1. Y₅GaTe₄ [C2/c, monoclinic], (1 0 1̄)-oriented surface: r2SCAN Ead (intact NH₃, r2SCAN) -1.08 eV
2. Th₁₆Au₁₅In₁₆ [I4̄3m, cubic]: r2SCAN incompressibility 93 GPa
3. Ca2Mo3O8 [P-1]: r2SCAN+U volume 13.4 Å3/atom
4. 2H-BaMnO₃ [P6₃/mmc, hexagonal]: r2SCAN+U, with faces that a learned potential relaxed and DFT didn't nanoparticle formation energy ΔEf at a size of 5 nm, using slab models relaxed only with a machine-learned interatomic potential -2.431 eV per atom
5. LiMg₂AlS₄ [Pmn2₁, orthorhombic]: r2SCAN electron effective mass for density of states calculations 0.31 m0, hole density-of-states effective mass 2.85 m0, smallest vertical gap to the next band up among states near the conduction band edge 0.61 eV, smallest principal value of the conduction-band effective mass tensor 0.31 m0, heaviest principal electron mass 0.32 m0, energy separation between the CBM and the opposite-spin conduction band edge 0.00 eV
6. Al₅Si₁₈C₂₀PN₄ [P1, triclinic], (1 1̄ 0)-oriented surface: r2SCAN (remark: may be polar) γ_surf 3.16 J m⁻²
7. MgHf4N2S4 [P2/m]: r2SCAN crystal density 8.26 g/cm³, formation energy with respect to competing phases 68 meV per atom, cohesive energy 6.17 eV per atom, DOS at EF 0.14 per eV per atom
8. InSbO4 [P2/c], (11-1) surface: r2SCAN γ_surf 1.14 J m⁻²